(100)-oriented orthorhombic Y2Cu2Ga surface (Immm), 8.2 Å thick film
functional: r2SCAN
work function φ: 3.6 eV

orthorhombic Ti3O4 (Fmmm)
functional: PBEsol
density of electronic states g(E) within roughly 0.4 eV on either side of the Fermi level: 0.370 states/eV per atom

(010)-oriented monoclinic Sr2PdGe2 surface (C2/m), 6.6 Å thick film
functional: LDA
density of electronic states g(E) within roughly 0.2 eV on either side of the Fermi level: 0.569 states/eV per atom

tetragonal CaIrFeGe2 (I-4m2), iron-site ruthenium, substitution level 1/5
functional: r2SCAN
density of electronic states g(E) within roughly 0.4 eV on either side of the Fermi level: 0.510 states/eV per atom
spin polarisation in the vicinity of the Fermi level: -12.55 %
net spin magnetisation per cell: 10.08 Bohr magnetons
largest atomic spin magnetic moment: 2.749 Bohr magnetons

cubic Ti4P3 (I-43d), phosphorus-site selenium, substitution level 1/12
functional: PBEsol
density of electronic states g(E) within roughly 0.4 eV on either side of the Fermi level: 0.719 states/eV per atom

(100)-oriented monoclinic Ti3InN surface (C2/m), 17.7 Å thick film
functional: r2SCAN+SOC
surface energy γ: 1.7 J/m^2

orthorhombic CsLaCdTe3 (Cmcm), neutral tellurium monovacancy (4-fold site), periodic cell with 36 atoms
functional: r2SCAN
mean radial shift ⟨Δr⟩ of the defect's first neighbours (negative if inward): -0.275 angstrom
largest host-atom relaxation distance: 0.849 angstrom

monoclinic RbLiCdS2 (C2/m)
functional: r2SCAN
V/N: 26 Å3/atom

AlN (P42/mnm), In substituting for Al, 1 in 32
functional: HSE06
calculated maximum gap around the Fermi energy: 4.925 eV
calculated HOMO-LUMO gap: 4.925 eV
experimental value: undoped AlN (P63mc): band gap = 6.1 eV (direct)

monoclinic MnPSe4 (C2/m), 2D slab, 2-layer slab
functional: HSE06
calculated band-gap energy: 0.0 eV

(100)-oriented orthorhombic ordered In0.2Ga0.2Al0.6P surface (Imm2), 3.9 Å thick film
functional: r2SCAN
calculated smallest direct gap: 2.193 eV

hexagonal Cr5Ge3C (P63/mcm), chromium-site molybdenum (8-fold site), substitution level 1/20
functional: r2SCAN
remark: doubtful
substitutional energy: -0.8 eV

NbW3C4 (Fmm2)
functional: r2SCAN
crystal density: 13.46 g/cm3
mean distance to the closest neighbouring atom: 2.188 angstrom
cell length a: 5.699 angstrom
b: 5.890 angstrom
lattice parameter c: 10.18 angstrom
mean bond length at the W site for 6-fold coordination: 2.210 angstrom

orthorhombic copper metasilicate (Pmma), copper-site palladium, substitution level 1/6
functional: PBEsol
remark: not the ground state; doubtful
largest atomic spin magnetic moment: 0.705 Bohr magnetons

rhombohedral CuGaSi2O6 (R3), neutral copper-on-gallium antisite defect, 40-site supercell, all Δμ = 0 relative to the elemental phases
functional: PBEsol
energy of formation: 1.9 eV

rhombohedral ordered MgSe0.5Te0.5 (R3m), selenium-site sulfur, substitution level 1/16
functional: r2SCAN+rVV10
remark: doubtful: it includes the strain energy of another functional's geometry
substitutional energy: -0.3 eV